missing oxygen atom in amorphous In-Sb oxide with an In-to-Sb atomic ratio of 5:1, Fermi energy at E<sub>C</sub>, chemical potential set by ½O<sub>2</sub> by HSE06 hybrid DFT (remark: a learned potential made the glass; not checked against measurements; some of its traps are shallow in r2SCAN, and may ionise in a larger cell; at some sites another trap is over 1 eV lower) → root-mean-square deviation of the formation energy from its site average, charge 0 0.46 eV